First-principles data

We ran DFT (r2SCAN) on a (10-13) slab of AlB2-type magnesium diboride in P6/mmm and found that its WF is 4.4 eV.
We ran DFT (r2SCAN) on Si: silicon with 3 B and 1 Ga added, and 3 Si removed, in charge state −1, structure ed2cf4 and found that its energy relative to the starting structure is -1.07 eV.
When a (110) slab of HgMgGeS4 in I-4 is calculated with r2SCAN+rVV10, the ionisation potential from a semi-local functional is 6.73 eV and the EA (semi-local DFT) is 4.70 eV.
We ran B3LYP-D3(BJ) saddle energies with OrbMol vibrations in transition-state theory on the SiH2Cl2 molecule at 200 °C and found that its base-10 logarithm of the selectivity for oxide is -4.64.
When Cu2CdI4 in I222 is calculated with DFT (r2SCAN), the r2SCAN electronic dielectric constant is 4.75.
When a (100) slab of AlInPd2 in P21 is calculated with RPBE (remark: relaxed again to a volume 10% larger than its try's), the adsorption energy of atomic hydrogen at the GGA-RPBE level is 0.37 eV, the ΔE_ads(CO) at the RPBE level is -0.60 eV and the ΔE(*H) − ΔE(*CO) (GGA-RPBE) is 0.97 eV.
We ran DFT (PBE) on a (001) slab of Pt2CsGe2 in Fmmm and found that its γ_surf is 0.2 J m-2.
We ran DFT (PBE) on Pd2La in P6/mmm and found that its mass density is 8.49 g/cm³, its E_coh is 4.63 eV/atom and its DOS at the Fermi level is 0.60 per eV per atom.
When a (10-10) slab of WBeN2 in P63mc (another cut) is calculated with DFT (r2SCAN), the γ_surf is 3.8 J m-2.
We ran DFT (PBE) on a (001) slab of BiPbLa3Ba in P4/nmm and found that its γ_surf is 0.2 J m-2.
We ran DFT (r2SCAN) on TlVO5Te in Pna21 and found that its ΔEf is -1.7 eV/atom.
When a (101) slab of RhErGe in Pnma is calculated with RPBE, the adsorption energy of atomic hydrogen at the GGA-RPBE level is -0.60 eV, the ΔE_ads(CH3) at the RPBE level is 0.46 eV and the ΔE(*H) − ΔE(*CH3) (GGA-RPBE) is -1.07 eV.
We ran DFT (r2SCAN) on W5Rh3Bi3O24 in P1 and found that its ΔEf is -1.8 eV/atom.
We ran DD-r2SCANH with spin-orbit coupling on Al2Cu2SeS3 in C2 and found that its calculated bandgap is 3.2 eV.
When a layer of GaIn3P2Sb2 on +0.8%-strained InAs, starting with the cation plane is calculated with DFT (PBEsol), the magnitude of ε_barrier is 0.707 %.
We ran r2SCAN+rVV10 on the (111) surface of ZrCu5 in F-43m and found that its γ_surf is 2.0 J m-2.